Task: estimate the DFT-r2SCAN result for a (001) film of Ni4ZnO5 (about 7 Å thick ({110} on the underlying cubic axes), with Fe for the outermost Ni).
Answer: N(E) within ~0.2 eV of EF 0.165 states/eV per atom, spin polarisation in the vicinity of the Fermi level -87.61 % and maximum site-projected spin moment 3.547 Bohr magnetons

Q: What does DFT-r2SCAN give for a (001) film of NiSi (about 8 Å thick)?
A: The N(E) within ~0.2 eV of EF is 0.427 states/eV per atom.